Q: What does r2SCAN+rVV10//rev-vdW-DF2 give for N(CH₃)₂* + HCOOH* → HN(CH₃)₂* + HCOO* on Mo(110) (remark: not checked against measurements)?
A: The reaction energy (each species adsorbed separately) is -0.42 eV.

Q: What does rev-vdW-DF2 give for the reaction PhEt* → cyclo[C(CHCH3)CHCHCHCHCH]* + H* on Ru(0001) (PhEt: ethylbenzene) (remark: not checked against measurements)?
A: The reaction energy (each species adsorbed separately) is -0.61 eV.